First-principles data

CaYTeSe (space group R3m, rhombohedral) by r2SCAN+rVV10 -> enthalpy of formation -1.93 eV atom⁻¹
Ba3Zn4Si2 (space group C2/m, monoclinic) by r2SCAN -> enthalpy of formation -0.37 eV atom⁻¹